Simulation summary

r2SCAN+rVV10 predicts that Mo(CO)6 on clean Pd(111) (adsorbed as the whole molecule, 0.95 per square nanometre) (remark: at best metastable, as a reacted form is lower in r2SCAN+rVV10) has a shortest interfacial Mo-Pd bond, adsorbate Mo to substrate Pd of 2.83 Å, a shortest interfacial O-Pd bond, adsorbate O to substrate Pd of 2.34 Å, a shortest interfacial C-Pd bond, adsorbate C to substrate Pd of 1.96 Å, a largest change in Mo-C bond length on adsorption of 0.321 Å and a largest change in C-O bond length on adsorption of 0.064 Å.